| formula | method | remark | result |
|---|---|---|---|
| O/Th(111) (ε = -2.5%) | PET-MAD (a learned potential) | - | ΔE_ads(O, θ = 1/4 ML) -6.15 eV; differential E_ad of O (θ from 1/4 to 1/2 ML) -6.30 eV; differential O adsorption energy from 1/2 to 1 ML -6.25 eV; perpendicular O–substrate stretch at θ = 1/4 ML 364 cm⁻¹ |
| oxygen on a monolayer of Al on V(110) at -0.6% strain | r²SCAN (VASP, free layers: 2, layers: 4) | - | ΔE_ads(O, θ = 1/4 ML) -4.25 eV; differential E_ad of O (θ from 1/4 to 1/2 ML) -4.23 eV; differential O adsorption energy from 1/2 to 1 ML -4.69 eV; ΔΦ at 1/4 ML 0.52 eV; perpendicular O–substrate stretch at θ = 1/4 ML 453 cm⁻¹ |
| oxygen on a monolayer of Pt on Pt on Pd(111) at +2.2% strain | the mean of r²SCAN and BEEF-vdW | - | ΔE_ads(O, θ = 1/4 ML) -1.26 eV; differential E_ad of O (θ from 1/4 to 1/2 ML) -0.744 eV; ΔΦ at 1/4 ML 0.18 eV; perpendicular O–substrate stretch at θ = 1/4 ML 433 cm⁻¹; ΔE_swap of the top two layers with O adsorbed 0.00 eV atom⁻¹ |
| oxygen chemisorbed on a one-atom-thick technetium overlayer on the (111) face of nickel at +1.5 percent strain | PET-MAD (a learned potential) | a layer is far from its own lattice | ΔE_ads(O, θ = 1/4 ML) -3.83 eV; differential E_ad of O (θ from 1/4 to 1/2 ML) -3.73 eV; differential O adsorption energy from 1/2 to 1 ML -2.67 eV; perpendicular O–substrate stretch at θ = 1/4 ML 580 cm⁻¹ |
| O/Fe(110) (ε = +3%) | the mean of r²SCAN and BEEF-vdW | - | ΔE_ads(O, θ = 1/4 ML) -3.45 eV; differential E_ad of O (θ from 1/4 to 1/2 ML) -2.43 eV; differential O adsorption energy from 1/2 to 1 ML -1.47 eV; ΔΦ at 1/4 ML 0.58 eV; perpendicular O–substrate stretch at θ = 1/4 ML 461 cm⁻¹; ΔE_swap of the top two layers with O adsorbed 0.00 eV atom⁻¹ |
| oxygen on Mo(110) | HSE06 (VASP, free layers: 2, layers: 4) | - | ΔE_ads(O, θ = 1/4 ML) -4.46 eV; differential E_ad of O (θ from 1/4 to 1/2 ML) -4.01 eV; differential O adsorption energy from 1/2 to 1 ML -3.40 eV; ΔΦ at 1/4 ML -0.09 eV |
| oxygen on a monolayer of Mo on Ti(0001) | PET-MAD (a learned potential) | - | ΔE_ads(O, θ = 1/4 ML) -5.59 eV; differential E_ad of O (θ from 1/4 to 1/2 ML) -4.96 eV; differential O adsorption energy from 1/2 to 1 ML -4.74 eV; perpendicular O–substrate stretch at θ = 1/4 ML 500 cm⁻¹ |
| O adsorbed on monolayer Pt on Ir(111) | PET-MAD (a learned potential) | - | ΔE_ads(O, θ = 1/4 ML) -1.74 eV; differential E_ad of O (θ from 1/4 to 1/2 ML) -1.02 eV; differential O adsorption energy from 1/2 to 1 ML 0.285 eV; perpendicular O–substrate stretch at θ = 1/4 ML 462 cm⁻¹ |
| O/Nb(110) (ε = +2%) | the mean of r²SCAN and BEEF-vdW | - | ΔE_ads(O, θ = 1/4 ML) -4.94 eV; differential E_ad of O (θ from 1/4 to 1/2 ML) -4.66 eV; differential O adsorption energy from 1/2 to 1 ML -3.97 eV; ΔΦ at 1/4 ML -0.10 eV; perpendicular O–substrate stretch at θ = 1/4 ML 458 cm⁻¹; ΔE_swap of the top two layers with O adsorbed 0.00 eV atom⁻¹ |
| O adlayer on a monolayer Rh film atop Pd on the Ir(111) substrate | BEEF-vdW (Quantum ESPRESSO) | - | ΔE_ads(O, θ = 1/4 ML) -1.99 eV; differential E_ad of O (θ from 1/4 to 1/2 ML) -1.49 eV; ΔΦ at 1/4 ML 0.54 eV; perpendicular O–substrate stretch at θ = 1/4 ML 461 cm⁻¹ |
| oxygen on Au(111) at +2% strain | BEEF-vdW (VASP) | - | ΔE_ads(O, θ = 1/4 ML) -0.0905 eV; ΔΦ at 1/4 ML 0.57 eV |
| oxygen on a monolayer of Zn on Rh(111) | PET-MAD (a learned potential) | - | ΔE_ads(O, θ = 1/4 ML) -3.19 eV; differential E_ad of O (θ from 1/4 to 1/2 ML) -2.57 eV; differential O adsorption energy from 1/2 to 1 ML -0.231 eV; perpendicular O–substrate stretch at θ = 1/4 ML 413 cm⁻¹ |